{"compound": "niobium diphosphide", "space_group": "C2/m, #12", "system": "under biaxial strain of -1% in the (001) plane", "method": "GGA-PBEsol", "lowest optical phonon at the zone centre (negative if imaginary) [cm⁻¹]": 167.6}
{"compound": "LaYNi2", "space_group": "Pm, #6", "method": "GGA-PBEsol", "density of states within about 0.4 eV of the Fermi level [states/eV per atom]": 0.768, "highest zone-centre vibration of the computed cell [cm⁻¹]": 166.0, "energy of mixing from LaNi and YNi in the Cmcm structure [meV/atom]": 9.661}
{"compound": "In3PSb2", "space_group": "Pmm2", "method": "r²SCAN", "lowest optical phonon at the zone centre (negative if imaginary) [cm⁻¹]": 35.14, "mean lattice thermal conductivity at 300 K [W/(m K)]": 9.401, "mean lattice thermal conductivity at 300 K with a single isotope of each element [W/(m K)]": 9.433}
{"compound": "Al4Ga", "space_group": "I4/m, #87", "system": "constrained to the Al4Si lattice", "method": "r²SCAN", "mean distance to the nearest neighbour [Å]": 2.778, "mean distance from the Ga site to its 12 nearest neighbours [Å]": 2.796}
{"compound": "AgCuPbSiTe4", "space_group": "I-4, #82", "method": "HSEsol", "volume [Å³ per atom]": 31}
{"compound": "Ni3PdC", "space_group": "Pm-3m, #221", "method": "HISS", "lowest optical phonon at the zone centre (negative if imaginary) [cm⁻¹]": -215.7}
{"compound": "Cu4Si", "space_group": "Cmmm, #65", "method": "HSE06", "density of states within about 0.2 eV of the Fermi level [states/eV per atom]": 0.272}
{"compound": "MgSiPBi", "space_group": "I212121", "method": "evGW@r2SCAN", "calculated band gap [eV]": 1.0}